First-principles data

Al3LiN6Sr4 (Im-3m, #229) / r2SCAN / net magnetization 0.00 Bohr magnetons per atom
V2SiO4 (Pnma) / r²SCAN+U (remark: the magnetic order is undecided) / net magnetization 0.00 Bohr magnetons per atom
HgS4SiTl2 (I-42m, #121) / r²SCAN+rVV10 / net magnetization 0.00 Bohr magnetons per atom
C2K2MgO6 (R-3m, #166) / r2SCAN / net magnetization 0.00 Bohr magnetons per atom
FNZr (P3m1, #156) / rev-vdW-DF2 / net magnetization 0.00 Bohr magnetons per atom
Zr6RuSb2 (P-62m) / r2SCAN / net magnetization 0.00 Bohr magnetons per atom
ThNi3Ir2 (Cmmm) / r2SCAN / net magnetization 0.00 Bohr magnetons per atom
CaLiPb (P-6m2, #187) / r2SCAN / net magnetization 0.00 Bohr magnetons per atom
MgB4O7 (Pmn21) / r2SCAN / net magnetization 0.00 Bohr magnetons per atom
AlMn6Si2V3 (Immm, #71) / r2SCAN / net magnetization 1.15 Bohr magnetons per atom
B5BaC (P4mm, #99) / PBE / net magnetization 0.00 Bohr magnetons per atom
Y3Mg3Ga2Si (P-62m) / r2SCAN / net magnetization 0.00 Bohr magnetons per atom
Cs2F6Ge (Fm-3m, #225) / HSE06 / net magnetization 0.00 Bohr magnetons per atom
AsFeHLiO5 (P-1, #2) / r²SCAN+U+rVV10 / net magnetization 0.00 Bohr magnetons per atom
CuK2S4Ta (Fddd, #70) / HSE06 / net magnetization 0.00 Bohr magnetons per atom
F12Fe2Li3Ni (I4_1md, #109) / r²SCAN+U / net magnetization 0.06 Bohr magnetons per atom
AlGe2LuZn (P-3m1, #164) / r2SCAN / net magnetization 0.00 Bohr magnetons per atom
Au5EuNaSi3 (P4mm, #99) / r2SCAN / net magnetization 0.70 Bohr magnetons per atom
CoNi7 (P4/mmm, #123) / r2SCAN / net magnetization 0.87 Bohr magnetons per atom
cubic BaF2 (Fm-3m, #225) / r²SCAN+rVV10 / net magnetization 0.00 Bohr magnetons per atom
Rb2NiPdCl6 (Fm-3m) / r²SCAN+rVV10 / net magnetization 0.00 Bohr magnetons per atom
ScSiTh (P4/nmm, #129) / r2SCAN / net magnetization 0.05 Bohr magnetons per atom
F6Mg2Ti (P4_2/mnm, #136) / r2SCAN (remark: the magnetic order is undecided) / net magnetization 0.22 Bohr magnetons per atom
Cl2Co2O (Fddd, #70) / r²SCAN+U+rVV10 / net magnetization 0.00 Bohr magnetons per atom
GdIrPb (P-62m, #189) / r2SCAN / net magnetization 2.39 Bohr magnetons per atom
CrCs2Se2 (Ibam, #72) / PBE / net magnetization 0.00 Bohr magnetons per atom
PS4Tl3 (P6_3, #173) / r2SCAN / net magnetization 0.00 Bohr magnetons per atom
AgZn2InS4 (Pc) / r²SCAN+rVV10 / net magnetization 0.00 Bohr magnetons per atom
AgLuS2 (I4_1md, #109) / r2SCAN / net magnetization 0.00 Bohr magnetons per atom
Be3F9LiSr (R3, #146) / r2SCAN / net magnetization 0.00 Bohr magnetons per atom
HLuSe (P-6m2, #187) / r²SCAN+rVV10 / net magnetization 0.00 Bohr magnetons per atom
I3Lu3SSe2 (Pmmn, #59) / PBE / net magnetization 0.00 Bohr magnetons per atom